decomposition of adsorbed CH₃CH(CH₃)NCHCO to adsorbed CH₃CH(CH₃)NCH and adsorbed CO on the Ni(111) surface
functional: RPBE//rev-vdW-DF2
forward barrier E_a,fwd, referenced to the adsorbed reactant: 0.37 eV

Si₃N₄, Si recoil, β-Si3N4 structure, bonded to 4 N, 182-atom cell at 0 K, kicked about 3° off the line of one of its bonds, away from that neighbour, 68° from pointing at a bonded neighbour, 87° from the c axis, on a line that passes 1.4 Å from the N atom 4.8 Å ahead, one trajectory after a recoil of 39.1 eV
functional: HSE06 on r2SCAN geometries
remark: not checked against measurements
stored defect energy after relaxation: 17.64 eV

InGaZnO₄ quenched into the amorphous state at 3 K ps⁻¹, Ga atom (neighbours O at 1.87, 1.93, 1.98, 1.99 and 2.07 Å; nearest metal Ga at 2.90 Å), defect-free, quenched sample 4
functional: r2SCAN ΔSCF
remark: not checked against measurements; a learned potential made the glass
E_B(Ga 2p) − ⟨E_B(Ga 2p, defect-free film)⟩: 0.39 eV

hexagonal La₂O₃ (P3̄m1), Sn substituting for La, charge -1, atom: Sn with 4 O at 2.19 to 2.30 Å, part of the defect
functional: PBEsol ΔSCF on r2SCAN geometries
remark: such values missed their lab check, which had only other elements
Sn 3d binding energy minus that of tin substituting for lanthanum in charge state +1: -0.75 eV

gaseous BMe2(NMe3), name: dimethyl(trimethylamine)boron
functional: ωB97M-V without VV10//ωB97X-D3(BJ)
remark: not checked against measurements
isotropic static electronic polarizability: 15.2 Å³

Si–Si bond rupture on H₂O attack in aqueous medium (silicon represented by the cluster Si(SiH₃)₂(OH)–SiH₃), no further explicit waters, etchant at 1 mol/L, direct path with no adduct
functional: ωB97M-V/C-PCM//B3LYP-D4
remark: this method missed its lab check; the change with temperature is unreliable
base-10 logarithm of the per-bond Eyring rate (s⁻¹) in neat water at 80 °C: -10.0
base-10 logarithm of the per-bond Eyring rate (s⁻¹) in neat water at 160 °C: -6.6

AlMe2Cl adsorbed on bare Ir(111), coverage 0.98 per nm², intact
functional: r2SCAN+rVV10
remark: this method missed its lab check; partly dissociated, with a bond stretched by over 18%
adsorption energy relative to half a free dimethylaluminum chloride molecule, [AlMe2Cl]2: -1.72 eV

bare W(110) surface, reaction MoOCl4 → MoOCl3* + Cl* at a full inhibitor layer of butylphosphonic acid (bound by BuPO3H2 → PC4H10O3* + ½ H2; 5.4 per nm²), less one molecule per cell,, 1.48 nm² cell
functional: r2SCAN+rVV10
remark: not checked against measurements; the adsorbed precursor is ionized, so this holds only at about one per cell; the inhibitors move aside, over an unknown barrier; the reference layer relaxed to a lower form
E_TS − E_IS, with the adsorbed state as initial state (IS): 0.65 eV

atomic O adsorbed on fluorinated monoclinic HfO2(001), with 7.6 bridging F per nm², coverage 0.95 per nm²
functional: RPBE-D3//r2SCAN+rVV10
remark: not checked against measurements; one of several forms of this termination; the surface is metastable, as it has a lower form
adsorption energy, defined as E(adsorbate/surface) − E(surface) − E(free adsorbate): -1.75 eV
binding energy relative to ½ O₂ (negative = more stable than ½ O₂): 1.14 eV

aqueous reaction H8N4Si2 (SMILES N[Si]1(N)N[SiH2]N1) + H2O → Si(OH)(NH2)2(NHSiH2NH2), undissociated molecules at 1 mol/L in pure water, no explicit solvent
functional: r2SCAN-D4/SMD//B3LYP-D4
remark: checked against only a few measurements
change in Gibbs energy on reaction at 25 °C: -93.8 kJ mol⁻¹

Al substituting for Sc at the coincidence interface of Al3Sc(111) with Si-terminated 3C-SiC(111), one antisite atom per 1.16 nm², matched at 4:13 surface cells, rotated by 13.9°, SiC strained by 4.1% and 4.1%
functional: DFT-r2SCAN
remark: not checked against measurements; an idealized interface, with no sites tried inside the SiC; the conductor would break within itself first; includes a transfer of charge that parted faces wouldn't have
free-surface segregation energy from a substitutional site in bulk Al3Sc (negative if bound) (antisite atom on the SiC fracture surface): -1.36 eV

HfSiO4 (I41/amd), Y on Hf's site, in the growth that favours it most, with chemical potentials relative to the elements of -8.58 eV for Y and -9.45 eV for Hf
functional: r2SCAN with HSE06 band edges
remark: not checked against measurements
E_form at the VBM (q = +1): 2.56 eV
E_form at the VBM (q = -1): 3.02 eV
defect formation energy with E_F halfway between the VBM and CBM: -0.60 eV

diamond-cubic Ge, complex of a Ge vacancy and a Ge vacancy, at the measured lattice, charge -2, spin 1, about C2h symmetry, nucleus: Ge with 4 Ge at 2.45 to 2.49 Å, 4.41 Å from the atom with the most spin, mean of 2 alike
functional: DD-PBE0 on HSE06 geometries
remark: the ground state is unsure; probably depends on the cell's size; the isotropic part lacks core polarization
⁷³Ge Fermi contact hyperfine interaction: -4.78 MHz
anisotropic ⁷³Ge hyperfine coupling constant b (A∥ = a + 2b): -0.07 MHz

Mo in fcc Cu (at the Σ3 (111)[11̄0] coherent twin STGB), substituting for Cu, 6.02 solute atoms per nm²
functional: r2SCAN + Landauer transport
remark: this method missed its lab check on pure metals' clean boundaries; the solute hardly binds there; the solute's site lies off the boundary plane; may not be converged
solute contribution to the specific grain boundary resistance: 1.32 fΩ m²
AR: 1.34 fΩ m²
average probability of electron reflection: 60.0 %
Landauer G/A: 0.4470 ×10¹⁵ S/m²

bare Mo(110) surface, bis(ethylbenzene)molybdenum adsorbed on a full inhibitor layer of aniline (bound by aniline → C6H6N* + ½ H2; 2.6 per nm²), less one molecule per cell,, 1.54 nm² cell, gas at 10 Pa
functional: transition-state theory on rev-vdW-DF2//r2SCAN+rVV10
remark: not checked against measurements; a structure isn't fully relaxed; with estimated vibrations
log10(θ) at adsorption-desorption equilibrium for the intact molecule, 250 °C, reactions ignored: -1.1

the aqueous equilibrium C6H22N4⁴⁺ ⇌ C6H21N4³⁺ + H⁺, ligand, in any protonation state: triethylenetetramine
functional: ωB97M-V/SMD//B3LYP-D4 with 12 explicit outer waters
remark: the method's mean absolute error on like measurements is 1.1 log units
pK_a at 25 °C: 4.0
standard Gibbs free energy of reaction at 25 °C: 22.6 kJ mol⁻¹